Within r2SCAN+rVV10//rev-vdW-DF2, CHCHCH* → CHCHC* + H* on N/Ti-terminated TiN(100) (remark: the same calculation in rev-vdW-DF2 missed its lab check) is found to have a barrier height from the adsorbed reactant to the transition state of 1.30 eV.